Calculated properties

compound, space group, functional, electron mass within layers [m_e], electron density of states mass [m_e], effective density of conduction states at 300 K [per cm³], distance to the next conduction band [eV], hole mass [m_e], hole mass within layers [m_e]
NbTeS4, P-1, r²SCAN+rVV10, 0.74, 1.3, 3.7e+19, 0.60, 1.8, 1.5
P₂S₃, Pmn2₁, r²SCAN+rVV10, 1.2, 2.4, 9.2e+19, 0.19, 2.3, 3.0
TlF4, C2/m, r²SCAN+rVV10, 0.67, 0.74, 1.6e+19, 1.49, 9.1, 11
Zn₄P₆S₁₈, C2/m, r²SCAN+rVV10, 1.7, 3.4, 1.6e+20, 0.23, 1.6, 1.2